Simulation summary

GePbN2O (space group Cm, #8) by DFT-r2SCAN -> average of the 4 shortest interatomic distances from the Pb site 2.121 Å
LuYBa2O5 (space group P1, #1) by DFT-HSE06 -> ρ 6.287 g/cc, mean distance to the closest neighbouring atom 2.259 Å, unit-cell parameter a 6.180 Å, b 6.364 Å, c lattice constant 9.419 Å, avg. distance from Lu to its 4 NNs 2.155 Å
BaGeTeO6 (space group P-6c2, #188) by evGW0@r2SCAN -> calculated direct band gap 6.361 eV
CrTa5 (space group C2/m, #12) by r2SCAN+rVV10 -> volume per atom 16.8 A^3/atom
AlGeP (space group P3m1) by RS-DDH -> calculated band-gap energy 1.16 eV
AlCoMn (space group P4/nmm, #129) by DFT-r2SCAN -> electronic DOS in a window of about ±0.2 eV centered on the Fermi energy 0.645 states/eV per atom, spin polarisation of the electronic states near the Fermi level -17.07 %, largest single-site spin moment (m_max) 1.648 μB
Pb2AcAgSe4 (space group I4/mmm, #139) by DFT-PBEsol -> bulk elastic modulus 56 GPa
AlCaNaH6 (space group F-43m, #216), on the lattice of NaSrAlH6 by DFT-r2SCAN -> mean distance to the closest neighbouring atom 1.935 Å, average of the 12 shortest interatomic distances from the Ca site 2.615 Å